When SnSi5C3Ge3 (space group #156) (-1% uniaxial strain parallel to [0001]) is calculated with GFN1-xTB (tight binding), the density of states within about 0.4 eV of the Fermi level is 0.090 states/eV per atom, the energy relative to the unstrained cell is 0.969 meV/atom and the uniaxial stress, positive in tension is -1.833 GPa.